interstitial H near the interface of GeO2 on Ge(001), 3.7 Å into the amorphous GeO2 from interface 1, bonded to 1 O at charge +1, bonded to 1 O at charge -1, Fermi level at the VBM of Ge, against H2 molecules | r2SCAN meta-GGA (remark: one site in one model; the H stays a proton, with its electrons on the stack's own atoms; not checked against measurements) | defect formation energy in charge state 0 0.68 eV | defect formation energy in charge state -1 1.18 eV
(Ca, Mo)-codoped t-ZrO₂ (P42/nmc) with dopants on 3.12% and 3.12% of cation sites, respectively, stress-free, one quasi-random Zr30CaMoO64 cell | r2SCAN meta-GGA (remark: the same calculation in r2SCAN+rVV10 missed its lab check) | ΔE relative to the polar Pca2_1 phase 5.6 meV per formula unit
unsupported (100) thin film of polar orthorhombic HfO₂ (space group Pmn21) with a thickness of 8 metal-atom layers, indexed on a 3.4 × 5.1 × 3.8 Å cell, bare | PBEsol on r²SCAN+rVV10 geometries (remark: not checked against measurements) | surface energy γ (mean of both faces) 1.83 J/m² | excess energy over the monoclinic bulk crystal (space group P21/c) 671.4 meV per cation | energy of the parent bulk crystal relative to the bulk monoclinic (P21/c) phase 115.1 meV per cation | abs(E_vac(top face) − E_vac(bottom face)) 0.01 eV
wz-GaN with a cation-site Sc concentration of 41.7%, (0001) film at -3% biaxial strain, one quasi-random Ga28Sc20N48 cell | r²SCAN+rVV10 (remark: not checked against measurements) | static relative permittivity εr normal to c at constant strain 10.50 | ε∥(0) for E ∥ c at fixed strain 12.04
AlMe2Cl adsorbed on the bare W(110) surface, coverage 0.88 per nm², intact | r²SCAN+rVV10 (remark: this method missed its lab check; counts from the monomer, though the vapour can be largely dimers; at best metastable, as a reacted form is lower in r2SCAN+rVV10) | electronic adsorption energy ΔE_ads, exothermic negative -2.37 eV
a-InZnO (In:Zn = 1:1), O atom (neighbours Zn at 1.91 Å (which has 4 O), Zn at 1.93 Å (3 O), In at 2.19 Å (5 O), In at 2.41 Å (6 O); 3.43 Å from the defect) at an O vacancy (charge +2; the missing O was bonded to 2 In and 1 Zn; nearest metals In at 2.0 Å, In at 2.1 Å, Zn at 2.8 Å, Zn at 3.3 Å and Zn at 3.5 Å) | r²SCAN with half a core hole (remark: such values missed their lab check; a learned potential made the glass) | E_onset(with defect) − E_onset(without defect) for the same atom's O K-edge absorption 0.18 eV | shift of the intensity-weighted mean energy of the O K-edge absorption vs. the same atom with the defect absent 0.26 eV
rearranged OH-bearing amorphous SiO₂ surface at an adsorbed HCl coverage of 5.5 nm⁻², removal of one surface atom as H2O(g), 1.45 nm² cell | RPBE//r²SCAN+rVV10 (remark: not checked against measurements; a rebuilt layer, which a real surface needn't reach; an upper bound; one patch of a glass that a learned potential made) | energy cost of removal at the easiest site found, with any ligands abstracted from the surface 0.43 eV
In-Ga-Zn oxide (amorphous, 3:1:2 metal atomic ratio), Ga atom (bonded to 5 O; 3.58 Å from the defect) at an O vacancy (charge 0; the missing O was bonded to 1 In, 1 Ga and 2 Zn; nearest metals In at 1.4 Å, Zn at 1.8 Å, Zn at 2.6 Å, Ga at 3.0 Å and Ga at 3.6 Å) | HSE06 on r²SCAN geometries (remark: such values missed their lab check; a learned potential made the glass) | C_Q (e²qQ/h) of ⁷¹Ga -12.9 MHz
MoSi₂ (C11b), (114)[1-10] symmetric tilt grain boundary | RPBE (remark: not checked against measurements) | work of separation 3.02 J/m²
H–Si(111) (one Si–H bond per surface Si), band of the skeletal bend at N bonded to two C and Hf (mixed with the skeletal bend at Hf bonded to three N and Si; 3 modes per cell) at the reacting site after the step Si-H* + Hf(NEtMe)4 → Si-Hf(NEtMe)3* + HNEtMe, 1.2 nm² cell | r²SCAN+rVV10 (remark: not checked against measurements; this method's intensities are noisy on Si and Ge, and weak ones by twofold or more; the product may have lower forms) | infrared intensity per cell for polarization perpendicular to the surface 9.3 km/mol
R-type BN homobilayer with Ab Bc stacking, under a vertical pressure of 0.5 GPa, sites lettered from the bottom, anions in capitals | r²SCAN+rVV10 (remark: not checked against measurements) | valence-band maximum (VBM) at K vs. vacuum above the slab -5.965 eV | layer 1 contribution to the VBM (layers counted from the bottom) 100 % | layer 2 contribution to the VBM (layers counted from the bottom) 0.00 % | EC(M) − E_vac,top -0.877 eV | CBM weight on layer 1 from the bottom 37 % | CBM weight on layer 2 from the bottom 63 %
first transition state in the aqueous cleavage of the Si-H bond of Si(OSiH3)(SiH3)(OH)-H (a cluster model of silicon with oxygen) by F⁻, 3 further explicit waters, etchant at 1 mol/L, associative path; at this point: Si-F forms | B3LYP-D4/C-PCM | distance between the central Si and the leaving H 1.478 Å | imaginary-mode frequency νi (magnitude) 67 cm-1 | forming Si–F bond distance 2.267 Å | angle between the forming bond and the leaving-group bond 78 deg
individual Xe atom on a suspended, defect-free hexagonal bilayer SiO₂ membrane | transition-state theory on rev-vdW-DF2 on r²SCAN+rVV10 geometries (remark: not checked against measurements; rough, by a factor of ten or more; no tunnelling) | log10 of the permeation rate per pore in s⁻¹ from the gas at 1 bar and 25 °C -46.6 | log10 of the permeation rate per pore in s⁻¹ from the gas at 1 bar and 400 °C -17.6
the reaction CH3C(CH3)N* + O* → CH3C(CH2)N* + OH* on Co(0001) | RPBE//rev-vdW-DF2 | E_act vs. separately adsorbed reactants 1.04 eV
atomic Al overlayer on RhAl(110) with both Al and Rh exposed, 1.01 nm² cell | rev-vdW-DF2 (remark: not checked against measurements) | average formation energy per adsorbate at a coverage of 1.0 nm⁻², relative to bulk Al -0.60 eV | average formation energy per adsorbate at a coverage of 4.0 nm⁻², relative to bulk Al -0.53 eV | average formation energy per adsorbate at a coverage of 11.9 nm⁻², relative to bulk Al -0.41 eV | average formation energy per adsorbate at a coverage of 13.8 nm⁻², relative to bulk Al -0.38 eV | average formation energy per adsorbate at a coverage of 15.8 nm⁻², relative to bulk Al -0.35 eV
O-deficient La-doped monoclinic HfO₂ (P21/c), 6.25% of cations replaced by La, 1.56% of O sites vacant to balance the dopant and 3.12% more vacant and uncompensated, stress-free, one quasi-random Hf30La2O61 cell | HSE06 hybrid DFT (remark: not checked against measurements) | smallest pseudocubic lattice constant 5.135 Å | intermediate pseudo-cubic cell parameter 5.205 Å | longest pseudocubic lattice parameter 5.304 Å
tellurium-doped 4H-SiC (P6_3mc) containing 1.3×10²¹ cm⁻³ of substitutional Te_C (2.78% of that sublattice), periodic array of neutral dopants, site beside 4 Si (hexagonal), at the undoped r2SCAN lattice, site symmetry m, no spin-orbit coupling | LAK on r²SCAN geometries (remark: not checked against measurements; another form is close in energy, and other methods may prefer it; one dopant per cell can't show mixed charge states) | free-carrier-to-dopant ratio n_free/N_dop (carriers in host bands) 0.00
CH₂C(CH₂)CCH* ⟶ CH₂C(CH)CCH* + H* dissociation on the mixed Ru/Si-terminated (110) facet of RuSi (CsCl type) | rev-vdW-DF2 (remark: not checked against measurements) | ΔEr (each adsorbed species calculated separately) 0.30 eV
one Ar atom on free-standing monolayer h-BN with a divacancy | RPBE-D3(0) on r²SCAN+rVV10 geometries (remark: r2SCAN+rVV10 missed its lab check on the few such cases measured; bonds of the sheet break open; partly strain, at r2SCAN+rVV10's lattice constant) | permeation transition-state energy relative to the gas phase 3.43 eV | permeation barrier from the physisorbed state 3.50 eV
decomposition of adsorbed Al(CH₃)₃ to adsorbed Al(CH₃)₂ and adsorbed CH₃ on Rh(111) with 6.0 preadsorbed Cl atoms per nm², 1.01 nm² cell | harmonic transition-state theory on rev-vdW-DF2 (remark: this method missed its lab check on clean surfaces' barriers; the layer rearranges into a higher form than its reference, and a lower one may exist; may be too fast, as any rise to the separated fragments isn't counted) | log10 of the forward rate coefficient in s⁻¹ at 200 °C 12.1 | log10 of the forward rate coefficient in s⁻¹ at 300 °C 12.2 | log10 of the forward rate coefficient in s⁻¹ at 400 °C 12.3 | log10 of the reactive sticking coefficient at 300 °C, neglecting site blocking by the layer 0.0
metal-insulator-metal stack (monoclinic HfO₂(010), W(110) electrodes, O excess of 5.6 atoms/nm²), O atom (bonded to 3 W at 2.21 to 2.40 Å and 2 Hf at 2.29 to 2.36 Å; 1.5 Å into the monoclinic HfO2(010) from the electrode's outer plane) in a stack | PBEsol ΔSCF on r²SCAN geometries (remark: atoms' shifts narrowly missed their lab check; one small model of the interface; the shift's zero is unsure by a few tenths of an eV) | core-level shift (CLS) of O 1s from its mean binding energy in (010)-oriented monoclinic HfO₂ between 3 and 5.5 Å from the metal 0.25 eV | initial-state part of ΔEB(O 1s) w.r.t. the mean EB of sites 3–5.5 Å from the metal in monoclinic HfO₂(010) 1.12 eV | final-state relaxation contribution to the O 1s XPS chemical shift from the average peak position 3 to 5.5 Å away from the metal in monoclinic HfO₂(010) -0.87 eV
aqueous [Fe(C6H4N3)(H2O)5]⁺, octahedral, quintet, ligand bound by 1 ring N; ligand, in any protonation state: benzotriazole | B3LYP-D4/C-PCM with no outer waters | O–H bond length of the H with the most positive partial charge 0.971 Å | ZPVE 571.8 kJ mol⁻¹ | coordination number of the Fe center 6
α-quartz germanium dioxide, oxygen-site vacancy (V_O), in its lowest form at each charge | HSE06 hybrid DFT (remark: not checked against measurements) | trap level Et − Ev (2+/0) 2.51 eV | rate of change with pressure of ET − EV for the (+2/0) level 26 meV/GPa | d[EC − ε(+2/0)]/dP 30 meV/GPa
reaction of HF with the titanium silicate model compound Ti(OH)₃-OSi(OH)₃ to break the Ti–O bond under aqueous conditions, 3 further explicit waters, etchant at 1 mol/L, a path on which the metal first binds the new group | ωB97M-V/SMD//B3LYP-D4 (remark: this method missed its lab check; includes the metal's uptake of water; the metal may hold too few waters; forms with a further bridge, which can be much lower, were left out) | ΔEel(separated reactants → reactant complex) -58.0 kJ mol⁻¹ | electronic energy of the first saddle point (Ti–F bond making with H transfer) relative to the separated-reactant asymptote -44.9 kJ mol⁻¹ | relative electronic energy of IM1 with the bond uncleaved and a new non-water group on the metal center (separated reactants as zero) -110.2 kJ mol⁻¹ | ΔE_elec of the H-transfer transition state TS2 vs. separated reactants -65.9 kJ mol⁻¹ | electronic energy, with respect to the isolated reactants, of the second intermediate with the bond unbroken and a new group other than H2O bound to the metal centre -75.5 kJ mol⁻¹ | E_elec(TS3, Ti–O cleavage) − ΣE_elec(isolated reactants) -67.0 kJ mol⁻¹
gaseous AlHMe, name: hydrido(methyl)aluminium | binary-encounter-Bethe (BEB) theory on Hartree-Fock orbitals with an ωB97M-V threshold (remark: not checked against measurements) | total electron ionization cross section at 50 eV 7.21 Å² | total electron ionization cross section at 70 eV 7.15 Å² | total electron ionization cross section at 100 eV 6.59 Å² | total electron ionization cross section at 200 eV 4.85 Å² | total electron ionization cross section at 500 eV 2.69 Å² | total electron ionization cross section at 1000 eV 1.59 Å²
pristine (101) facet of anatase TiO₂, etch step CH2F2(g) → CH2F (on 1 O and 1 Ti) + F (on 1 Ti) (CH2F2 breaking its C-F bond), 1.16 nm² cell | HSE06-D3(BJ)//r²SCAN+rVV10 | calculated band gap of the thin slab before the reaction step, including surface states 4.04 eV | vacuum-referenced highest occupied eigenvalue of the slab prior to the step -8.58 eV | slab LUMO energy vs. vacuum before the reaction step -4.54 eV | calculated thin-slab band gap including surface states at the transition state 4.02 eV | calculated post-reaction thin-slab bandgap (products adsorbed, surface states included) 4.03 eV
the gas-phase ion-pair formation e⁻ + SnCl2(AsH3) → SnCl2⁻ + AsH3⁺ + e⁻ | CCSD(T)//ωB97X-D3(BJ) (remark: not checked against measurements) | thermochemical threshold at 0 K 8.42 eV
beta-silicon nitride, interstitial carbon (Cᵢ), charge 0, spin 1, about Cs symmetry, nucleus: Si with 4 N at 1.73 to 1.74 Å, 5.25 Å from the atom with the most spin | DD-PBE0 on HSE06 geometries (remark: the isotropic part lacks core polarization) | isotropic hyperfine constant a(²⁹Si) -4.12 MHz | A_dip(²⁹Si) (A∥ = A_iso + 2A_dip) -0.32 MHz
tin–rhenium neutral-atom pair in isolation, lowest electronic state found, relative to the separate atoms | scalar-relativistic ωB97M-V (remark: not checked against measurements; lacks spin-orbit coupling, which matters here) | interaction energy at a separation of 1.1 Å 186.4 eV | interaction energy at a separation of 1.2 Å 122.1 eV | interaction energy at a separation of 1.3 Å 80.49 eV | interaction energy at a separation of 1.4 Å 53.54 eV | interaction energy at a separation of 1.5 Å 35.47 eV | interaction energy at a separation of 1.6 Å 23.40 eV
reaction TaBr₅⁺(g, rearranged) → TaBr₄⁺(g) + Br(g) | ωB97M-V//ωB97X-D3(BJ) (remark: not checked against measurements) | ΔE of dissociation at 0 K 0.38 eV
the gas-phase dissociation MgBr(OH)⁺ → Mg(OH) + Br⁺ | ωB97M-V//ωB97X-D3(BJ) (remark: not checked against measurements) | ΔE of dissociation at 0 K 5.53 eV
adlayer of Cp on Si-terminated ZrSi2(021) (axes c < a < b), 1.53 nm² cell | optB88-vdW//rev-vdW-DF2 (remark: not checked against measurements) | adlayer formation energy per adsorbate at 4.6/nm², with gaseous CH₄ and H₂ as reference states 5.59 eV | adlayer formation energy per adsorbate at 5.2/nm², with gaseous CH₄ and H₂ as reference states 5.78 eV